{"compound": "polar orthorhombic Hf₀.₅Zr₀.₅O₂ (space group 29) with a cation-site Ge fraction of 6.25%", "system": "stress-free boundary conditions, one quasirandom Hf₁₅Zr₁₅Ge₂O₆₄ simulation cell, whole-cell polarization switching that swaps polar and spacer layers", "method": "r2SCAN+rVV10", "remark": "another path to the same state is lower", "volume per cation site (at the transition state) [Å³]": 35.29, "calculated band gap (at the transition state) [eV]": 4.70}
{"compound": "HI adsorbed on a bare RuAl(110) slab", "system": "coverage 1.00 per nm², reacted: split into I (on Ru) and H (on Ru), 1 I-H bond opened", "method": "rev-vdW-DF2", "remark": "the same calculation in r2SCAN+rVV10 missed its lab check; other products may be lower", "reactive adsorption energy from the gas (negative if exothermic) [eV]": -2.85}
{"compound": "a-SiCN:H (39 at.% H, Si₃₆N₂₂C₂₈H₅₄)", "system": "reaction Si-C + H2 → Si-H + H-C of one molecule with one Si-C bond, average of 3 typical bonds", "method": "r2SCAN on r2SCAN+rVV10 geometries", "remark": "barely checked against measurements; the glass is a bond-switching model; probably about 0.2 eV too low, to judge by coupled cluster on molecules", "transition-state energy (relative to the free gas and the empty glass) [eV]": 3.34, "activation barrier (from the molecule's lowest state beside the bond) [eV]": 3.29}
{"compound": "monoclinic zirconium(IV) oxide", "space_group": "No. 14", "system": "N_O-Si_Zr pair, charge -1, on the O site with 4 Zr at 2.15 to 2.27 Å, atom: N with 1 Si at 1.75 Å and 3 Zr at 2.25 to 2.34 Å, part of the defect", "method": "r2SCAN ΔSCF", "remark": "such values missed their lab check", "core-level N 1s binding-energy shift (relative to N on O's site at charge -1) [eV]": 0.58, "initial-state part of the N 1s shift (relative to N on O's site at charge -1) [eV]": 0.40, "final-state (screening) part of the N 1s shift (relative to N on O's site at charge -1) [eV]": 0.18}
{"compound": "gaseous MoCpH(CO)2", "system": "name: dicarbonyl(cyclopentadienyl)hydridomolybdenum", "method": "binary-encounter-Bethe (BEB) theory on Hartree-Fock orbitals with an ωB97M-V threshold", "remark": "not checked against measurements; Hartree-Fock's electronic state may differ from DFT's; a ground state's spin is unsure", "peak total electron-impact ionization cross section [Å²]": 21.5, "electron energy at the peak of the ionization cross section [eV]": 78}
{"compound": "gas-phase reaction GeCl3(NHtBu) → GeCl3(NH2) + Me2C=CH2", "method": "transition-state theory on CCSD(T)//PBE0-D3(BJ)", "remark": "not checked against measurements", "log10 of the high-pressure rate constant in s⁻¹ (200 °C)": -16.3, "log10 of the high-pressure rate constant in s⁻¹ (300 °C)": -11.0, "log10 of the high-pressure rate constant in s⁻¹ (400 °C)": -7.3}
{"compound": "wurtzite GaN alloyed with In at 16.7% of the cation sites", "system": "film orientation (0001), +3% biaxial strain, Ga₄₀In₈N₄₈ simulation cell, one quasi-random structure", "method": "r2SCAN meta-GGA", "remark": "not checked against measurements", "longitudinal sound speed along c at open circuit [km/s]": 7.23}
{"compound": "α-cristobalite SiO2(101) with 4.9 single silanols per nm²", "system": "band of the antisymmetric C-H stretch of CH3 bonded to In (4 modes per cell) at the reacting site after the step O-H* + InMe3 → O-InMe2* + CH4, 1.6 nm² cell", "method": "r2SCAN+rVV10", "remark": "not checked against measurements; the product may have lower forms", "infrared intensity (per cell, field normal to the surface) [km/mol]": 11}